Simulation summary

formula & system & theory & remark & molecular adsorption energy (negative if bound) [eV] \\
\hline
amorphous Si3N4 with 4.3 NH2 and 4.3 NH per nm² & bis(ethylcyclopentadienyl)ruthenium adsorbed on a full inhibitor layer of benzoic acid (bound by PhCOOH + NH2* → C7H5O2* + NH3; 4.3 per nm²), 1.16 nm² cell & HSE06-D3(BJ)//r2SCAN+rVV10 & not checked against measurements; one patch of a glass that a learned potential made; the slab has a lower form & -0.75 \\
dried amorphous SiO$_{2}$ surface exposing strained Si sites (free OH density 1.4 nm⁻²) & PH3 adsorbed, 1.45 nm² cell & HSE06-D3(BJ)//r2SCAN+rVV10 & not checked against measurements; one patch of a glass that a learned potential made; the slab has a lower form & -0.72 \\
clean Ru(0001) & (tert-butyl)(dimethylamino)dimethylsilane adsorbed, 1.01 nm² cell & optB88-vdW//r2SCAN+rVV10 & not checked against measurements & -1.03 \\
clean W(110) & tricarbonyl(trimethylenemethane)ruthenium adsorbed on a full inhibitor layer of butanal (bound by butanal → C4H7O* + ½ H2; 4.0 per nm²), less one molecule per cell,, 1.48 nm² cell & optB88-vdW//r2SCAN+rVV10 & not checked against measurements; it binds more strongly between the inhibitors & -1.01 \\